Simulation summary

r2SCAN meta-GGA gives DyAlB₄ (P6/mmm, hexagonal) a room-temperature resistivity of 14.5 μΩ-cm.

r2SCAN meta-GGA gives Ac2Ag3Al5 (P4mm) a room-temperature resistivity of 25.5 μΩ-cm.

r2SCAN meta-GGA gives KNaTaWO₆ (R3m, rhombohedral) a room-temperature resistivity of 22.9 μΩ-cm.

r2SCAN meta-GGA gives Heusler Ni₂TaAl a room-temperature resistivity of 62.3 μΩ-cm.